Relaxed structures from a DFT study of CH2C(O)CHC(CH)O adsorbed on Rh(100)

They can include metastable forms and reference structures, such as a clean host or a free molecule. Learned potentials proposed many of the starting structures, and made any amorphous part.

A slab (C5H4O2Rh80), relaxed in rev-vdW-DF2 with the first 48 atoms held:
91
Lattice="10.7803 0 0 0 10.7803 0 0 0 22.5" pbc="T T F"
Rh 0 0 6
Rh 2.695 0 6
Rh 5.39 0 6
Rh 8.085 0 6
Rh 0 2.695 6
Rh 2.695 2.695 6
Rh 5.39 2.695 6
Rh 8.085 2.695 6
Rh 0 5.39 6
Rh 2.695 5.39 6
Rh 5.39 5.39 6
Rh 8.085 5.39 6
Rh 0 8.085 6
Rh 2.695 8.085 6
Rh 5.39 8.085 6
Rh 8.085 8.085 6
Rh 1.347 1.347 7.906
Rh 4.043 1.347 7.906
Rh 6.738 1.347 7.906
Rh 9.433 1.347 7.906
Rh 1.347 4.043 7.906
Rh 4.043 4.043 7.906
Rh 6.738 4.043 7.906
Rh 9.433 4.043 7.906
Rh 1.347 6.738 7.906
Rh 4.043 6.738 7.906
Rh 6.738 6.738 7.906
Rh 9.433 6.738 7.906
Rh 1.347 9.433 7.906
Rh 4.043 9.433 7.906
Rh 6.738 9.433 7.906
Rh 9.433 9.433 7.906
Rh 0 0 9.811
Rh 2.695 0 9.811
Rh 5.39 0 9.811
Rh 8.085 0 9.811
Rh 0 2.695 9.811
Rh 2.695 2.695 9.811
Rh 5.39 2.695 9.811
Rh 8.085 2.695 9.811
Rh 0 5.39 9.811
Rh 2.695 5.39 9.811
Rh 5.39 5.39 9.811
Rh 8.085 5.39 9.811
Rh 0 8.085 9.811
Rh 2.695 8.085 9.811
Rh 5.39 8.085 9.811
Rh 8.085 8.085 9.811
Rh 4.035 1.343 11.717
Rh 6.744 1.342 11.742
Rh 1.328 1.366 11.745
Rh 9.429 1.351 11.731
Rh 1.352 4.048 11.721
Rh 4.045 4.047 11.715
Rh 6.748 4.038 11.736
Rh 9.445 4.043 11.741
Rh 1.327 6.718 11.746
Rh 4.038 6.74 11.715
Rh 6.741 6.735 11.732
Rh 9.431 6.735 11.744
Rh 1.352 9.424 11.714
Rh 4.04 9.43 11.717
Rh 6.745 9.445 11.744
Rh 9.421 9.443 11.753
Rh 2.719 2.698 13.541
Rh 5.363 2.697 13.536
Rh 2.715 5.392 13.546
Rh 5.376 5.393 13.544
Rh 2.693 8.088 13.55
Rh 5.377 8.084 13.547
Rh 8.078 8.078 13.55
Rh 2.693 10.77 13.541
Rh 5.355 10.774 13.549
Rh 8.028 2.708 13.601
Rh 0.033 5.426 13.613
Rh 8.048 5.416 13.635
Rh 0.006 8.1 13.552
Rh 10.771 10.771 13.615
Rh 0.082 2.633 13.745
Rh 8.032 10.742 13.666
C 10.364 1.243 15.128
O 10.339 4.079 15.238
C 8.935 1.436 15.485
C 9.028 4.026 15.528
O 8.2 0.372 15.7
C 8.348 2.751 15.698
C 8.334 5.271 15.737
H 0.274 1.149 15.986
H 8.961 6.114 16.045
H 7.386 2.767 16.221
H 7.363 5.211 16.238

A slab (C5H4O2Rh80), relaxed in rev-vdW-DF2 with the first 48 atoms held:
91
Lattice="10.7803 0 0 0 10.7803 0 0 0 22.5" pbc="T T F"
Rh 0 0 6
Rh 2.695 0 6
Rh 5.39 0 6
Rh 8.085 0 6
Rh 0 2.695 6
Rh 2.695 2.695 6
Rh 5.39 2.695 6
Rh 8.085 2.695 6
Rh 0 5.39 6
Rh 2.695 5.39 6
Rh 5.39 5.39 6
Rh 8.085 5.39 6
Rh 0 8.085 6
Rh 2.695 8.085 6
Rh 5.39 8.085 6
Rh 8.085 8.085 6
Rh 1.347 1.347 7.906
Rh 4.043 1.347 7.906
Rh 6.738 1.347 7.906
Rh 9.433 1.347 7.906
Rh 1.347 4.043 7.906
Rh 4.043 4.043 7.906
Rh 6.738 4.043 7.906
Rh 9.433 4.043 7.906
Rh 1.347 6.738 7.906
Rh 4.043 6.738 7.906
Rh 6.738 6.738 7.906
Rh 9.433 6.738 7.906
Rh 1.347 9.433 7.906
Rh 4.043 9.433 7.906
Rh 6.738 9.433 7.906
Rh 9.433 9.433 7.906
Rh 0 0 9.811
Rh 2.695 0 9.811
Rh 5.39 0 9.811
Rh 8.085 0 9.811
Rh 0 2.695 9.811
Rh 2.695 2.695 9.811
Rh 5.39 2.695 9.811
Rh 8.085 2.695 9.811
Rh 0 5.39 9.811
Rh 2.695 5.39 9.811
Rh 5.39 5.39 9.811
Rh 8.085 5.39 9.811
Rh 0 8.085 9.811
Rh 2.695 8.085 9.811
Rh 5.39 8.085 9.811
Rh 8.085 8.085 9.811
Rh 6.737 1.336 11.736
Rh 9.425 1.349 11.732
Rh 1.338 4.037 11.737
Rh 4.051 4.034 11.741
Rh 6.738 4.029 11.741
Rh 9.436 4.034 11.745
Rh 1.349 6.742 11.715
Rh 4.038 6.739 11.71
Rh 6.737 6.739 11.715
Rh 9.434 6.746 11.72
Rh 1.354 9.431 11.716
Rh 4.051 9.447 11.727
Rh 6.739 9.435 11.718
Rh 9.424 9.446 11.737
Rh 1.338 1.356 11.752
Rh 4.056 1.358 11.761
Rh 0.005 5.427 13.545
Rh 2.693 5.406 13.547
Rh 5.388 5.42 13.543
Rh 8.085 5.418 13.536
Rh 0.006 8.09 13.541
Rh 2.692 8.087 13.547
Rh 5.387 8.061 13.536
Rh 8.082 8.079 13.546
Rh 2.676 10.769 13.548
Rh 10.758 0.007 13.61
Rh 2.696 2.702 13.552
Rh 8.081 2.733 13.614
Rh 5.355 10.711 13.598
Rh 0.046 2.748 13.657
Rh 5.366 2.751 13.65
Rh 8.068 10.744 13.777
C 9.521 0.464 15.124
C 6.768 0.413 15.425
H 5.66 0.136 15.509
C 9.422 1.905 15.502
C 6.867 1.886 15.588
O 5.762 2.58 15.672
C 8.145 2.562 15.735
O 10.53 2.574 15.7
H 9.659 10.56 15.981
H 8.156 3.545 16.212
H 7.248 10.6 16.218

A slab (C5H4O2Rh80), relaxed in rev-vdW-DF2 with the first 48 atoms held:
91
Lattice="10.7803 0 0 0 10.7803 0 0 0 22.5" pbc="T T F"
Rh 0 0 6
Rh 2.695 0 6
Rh 5.39 0 6
Rh 8.085 0 6
Rh 0 2.695 6
Rh 2.695 2.695 6
Rh 5.39 2.695 6
Rh 8.085 2.695 6
Rh 0 5.39 6
Rh 2.695 5.39 6
Rh 5.39 5.39 6
Rh 8.085 5.39 6
Rh 0 8.085 6
Rh 2.695 8.085 6
Rh 5.39 8.085 6
Rh 8.085 8.085 6
Rh 1.347 1.347 7.906
Rh 4.043 1.347 7.906
Rh 6.738 1.347 7.906
Rh 9.433 1.347 7.906
Rh 1.347 4.043 7.906
Rh 4.043 4.043 7.906
Rh 6.738 4.043 7.906
Rh 9.433 4.043 7.906
Rh 1.347 6.738 7.906
Rh 4.043 6.738 7.906
Rh 6.738 6.738 7.906
Rh 9.433 6.738 7.906
Rh 1.347 9.433 7.906
Rh 4.043 9.433 7.906
Rh 6.738 9.433 7.906
Rh 9.433 9.433 7.906
Rh 0 0 9.811
Rh 2.695 0 9.811
Rh 5.39 0 9.811
Rh 8.085 0 9.811
Rh 0 2.695 9.811
Rh 2.695 2.695 9.811
Rh 5.39 2.695 9.811
Rh 8.085 2.695 9.811
Rh 0 5.39 9.811
Rh 2.695 5.39 9.811
Rh 5.39 5.39 9.811
Rh 8.085 5.39 9.811
Rh 0 8.085 9.811
Rh 2.695 8.085 9.811
Rh 5.39 8.085 9.811
Rh 8.085 8.085 9.811
Rh 1.327 1.308 11.745
Rh 9.436 1.347 11.719
Rh 4.029 1.351 11.711
Rh 6.721 1.367 11.7
Rh 1.345 4.04 11.716
Rh 4.048 4.04 11.712
Rh 9.434 4.049 11.731
Rh 6.753 4.072 11.739
Rh 1.339 6.743 11.733
Rh 4.058 6.73 11.71
Rh 4.036 9.436 11.71
Rh 6.729 9.427 11.73
Rh 9.434 6.742 11.755
Rh 6.776 6.758 11.774
Rh 1.329 9.407 11.751
Rh 9.427 9.42 11.76
Rh 5.358 0.028 13.529
Rh 0.009 2.675 13.537
Rh 2.701 2.687 13.547
Rh 5.382 2.704 13.541
Rh 8.076 2.691 13.535
Rh 2.728 5.373 13.535
Rh 2.733 8.073 13.537
Rh 5.336 8.092 13.545
Rh 10.765 0.028 13.636
Rh 8.04 0.106 13.57
Rh 0.066 5.279 13.584
Rh 5.384 5.39 13.554
Rh 2.702 10.778 13.552
Rh 8.085 5.357 13.688
Rh 0.11 8.03 13.666
Rh 7.954 8.119 13.817
C 7.91 9.82 15.191
O 10.535 6.427 15.284
O 10.298 9.313 15.257
C 9.03 8.961 15.488
C 9.25 6.38 15.618
C 8.563 5.13 15.777
C 8.55 7.627 15.83
H 9.185 4.247 15.947
H 7.053 9.846 15.878
H 7.619 5.153 16.331
H 7.63 7.573 16.42
